Computed values

| crystal | symmetry | method | result |
|---|---|---|---|
| ZnGeTeO6 | P-31c, No. 163 | r2SCAN meta-GGA | field gradient Vzz (Zn) -0.49 ×10²¹ V/m²; field gradient's asymmetry (Zn) 0.00; quadrupole coupling size (Zn) 1.44 MHz; highest NQR line (Zn) 0.432 MHz; field gradient Vzz (Ge) 2.32 ×10²¹ V/m²; field gradient's asymmetry (Ge) 0.00 |
| Nd2RhSi3 | P6/mmm | r2SCAN meta-GGA | field gradient Vzz (Rh) 13.1 ×10²¹ V/m²; field gradient's asymmetry (Rh) 0.00; field gradient Vzz (Si) -1.83 ×10²¹ V/m²; field gradient's asymmetry (Si) 0.68 |